Computed values

CaScCo2Pb2 (space group #164) was studied in GGA-PBEsol, where its electronic density of states near the Fermi level (within about 0.2 eV) equals 0.685 states/eV per atom, its G_VRH equals 38.25 GPa, its Young's modulus E in the Hill approximation equals 96.88 GPa, its elastic constant C11 equals 154.7 GPa, its elastic constant C12 equals 55.04 GPa and its elastic constant C13 equals 37.18 GPa. Within GGA-PBEsol, LaScOs (space group #129) (remark: doubtful: two programs disagree under PBEsol) is found to have a free-carrier plasma energy in the ab plane of 2.921 eV, a (ρλ)_avg over directions of 19.76 10⁻¹⁶ Ω m² and a (ρλ)_ab of 21.84 10⁻¹⁶ Ω m². Within MACE-MPA-0 (machine-learned potential), Na2TaBiO6 (space group #146) (biaxially strained by +1.6% in the (10-10) plane) (remark: doubtful) is found to have a strain-induced change in total energy of 4.551 meV per atom and an avg. in-plane stress (+ = tension) of 3.410 GPa. AgFeSe2 (space group #122) (lattice fixed to that of AgFeS2) was studied in HSE06, where its net magnetic moment μ equals 0.00 μB/atom.